According to PET-OMAD-S (machine-learned potential), Si$_2$P$_2$O (space group Cmc2$_1$, no. 36) (remark: without LO-TO splitting) has a highest zone-center phonon frequency of 880 cm⁻¹.
According to WC, B2 AuZn (space group Pm-3m) has a formation energy of -0.25 eV per atom. Experimentally, it has a formation enthalpy of -46.1 kJ/mol (298 K).
According to PW91, TiRhAl$_2$ (space group P4/mmm, no. 123) has a volume of 15.0 Å³ per atom.
According to PBEsol, face-centered cubic Li has a bulk modulus of 14 GPa. Experimentally, Li (Im-3m) has a bulk modulus of 11.8 GPa (298 K, isothermal).
At the PW91 level, Be (space group P6$_3$/mmc, no. 194) shows a resistivity times mean free path, ρλ (along c) of 25.16 10⁻¹⁶ Ω m².
At the PBEsol level, Mg2Si (space group Fm-3m) shows a bulk modulus of 56 GPa. Measurements on it find a bulk modulus of 57 GPa.
According to PBEsol on HSE06 bands + spin-orbit coupling, rock-salt MgS (space group Fm-3m) has an electron mobility at 300 K (mean over directions) of 139.8 cm²/(V s).
According to PBEsol, ordered In$_{0.25}$Al$_{0.75}$P (space group I-42m, no. 121) has a hole mass (harmonic mean over directions) of 0.312 m_e, a shear modulus (Hill average) of 41.98 GPa, a Young's modulus (Hill average) of 107.5 GPa, an elastic constant C11 of 119.6 GPa and an elastic constant C12 of 62.98 GPa.